Calculated properties

Within MACE-MPA-0 (machine-learned potential), trigonal KAu3O2 (No. 164) (remark: doubtful: it relaxed to a cell whose proportions differ from the given one's by over 8%) is found to have a lowest q = 0 optical phonon frequency ν_opt (minus sign if imaginary) of 44.13 cm^-1.

hexagonal CeIr3B2 (No. 191) (on the lattice of LuIr3B2) was studied in PBE, where its spin polarisation near the Fermi level equals 40.45 % and its largest local magnetic moment (spin contribution) equals 0.446 μB.